Computed values

- amorphous InGaZnO4 (cooled at 3 K/ps), In atom (with a share of the trapped electrons; neighbours O at 2.17, 2.20 and 2.31 Å; nearest metal In at 3.01 Å; 1.66 Å from the defect) at an O vacancy (charge 0; the missing O was bonded to 3 In; nearest metals In at 1.7 Å, In at 2.1 Å, In at 2.4 Å, Ga at 2.9 Å and Ga at 3.5 Å): HSE06 on r2SCAN geometries (remark: such values missed their lab check, which had only other elements; a learned potential made the glass) ¹¹⁵In C_Q -430 MHz, asymmetry parameter η of the electric field gradient tensor 0.37